Computed values

ωB97M(2)//PBE0-D3(BJ) run on gas-phase reaction Sc(OMe)3 → Sc(OMe)2 + OMe (remark: not checked against measurements) finished: reaction enthalpy for bond cleavage at 298 K = 466.9 kJ mol⁻¹
ωB97M(2)//PBE0-D3(BJ) run on gas-phase reaction SnH2(PMe3) → SnH2 + PMe3 (remark: not checked against measurements) finished: reaction enthalpy for bond cleavage at 298 K = 115.7 kJ mol⁻¹
PBE0-D3(BJ) run on the gas-phase reaction ScCp2(OH) → ScCp2 + OH (remark: not checked against measurements) finished: reaction enthalpy for bond cleavage at 298 K = 468.8 kJ mol⁻¹, molar reaction entropy Δ_rS_m at 298 K and 1 bar = 155 J/(mol K)
ωB97M-V//PBE0-D3(BJ) run on gas-phase reaction Mo(OH)4 → Mo(OH)3 + OH (remark: not checked against measurements) finished: reaction enthalpy for bond cleavage at 298 K = 349.8 kJ mol⁻¹, Gibbs free energy of reaction at 298 K and 1 bar = 307 kJ mol⁻¹, Gibbs free energy of reaction at 500 K and 1 bar = 277 kJ mol⁻¹, Gibbs free energy of reaction at 700 K and 1 bar = 247 kJ mol⁻¹
PBE0-D3(BJ) run on gas-phase reaction SiCl(OiPr)3 → Si(OiPr)3 + Cl finished: reaction enthalpy for bond cleavage at 298 K = 496.2 kJ mol⁻¹, molar reaction entropy Δ_rS_m at 298 K and 1 bar = 150 J/(mol K)
PBE0-D3(BJ) run on gas-phase reaction GaH → Ga + H (remark: not checked against measurements) finished: reaction enthalpy for bond cleavage at 298 K = 262.9 kJ mol⁻¹, molar reaction entropy Δ_rS_m at 298 K and 1 bar = 84 J/(mol K)
r²SCAN-D4//PBE0-D3(BJ) run on gas-phase reaction SiFCl3 → SiCl3 + F finished: reaction enthalpy for bond cleavage at 298 K = 624.3 kJ mol⁻¹
PBE0-D3(BJ) run on the gas-phase reaction Mg(acac)2(NH2Me) → Mg(acac)2 + MeNH2, acac: acetylacetonato (remark: not checked against measurements) finished: reaction enthalpy for bond cleavage at 298 K = 59.7 kJ mol⁻¹, molar reaction entropy Δ_rS_m at 298 K and 1 bar = 141 J/(mol K)
PBE0-D3(BJ) run on gas-phase reaction TeHMe → TeMe + H (remark: spin-orbit coupling is treated only roughly) finished: reaction enthalpy for bond cleavage at 298 K = 259.4 kJ mol⁻¹, molar reaction entropy Δ_rS_m at 298 K and 1 bar = 99 J/(mol K)
CCSD(T)//PBE0-D3(BJ) run on the gas-phase reaction Zr(NMe2)4(OMe2) → Zr(NMe2)4 + Me2O (remark: not checked against measurements) finished: reaction enthalpy for bond cleavage at 298 K = 48.1 kJ mol⁻¹
CCSD(T)//PBE0-D3(BJ) run on gas-phase reaction SiCl2(NMe2)2 → SiCl(NMe2)2 + Cl finished: reaction enthalpy for bond cleavage at 298 K = 475.7 kJ mol⁻¹
PBE0-D3(BJ) run on gas-phase reaction La(dmae)3 → La(dmae)2 + dmae, dmae: 2-dimethylaminoethoxo (remark: not checked against measurements; the functionals disagree widely) finished: reaction enthalpy for bond cleavage at 298 K = 486.3 kJ mol⁻¹, molar reaction entropy Δ_rS_m at 298 K and 1 bar = 209 J/(mol K)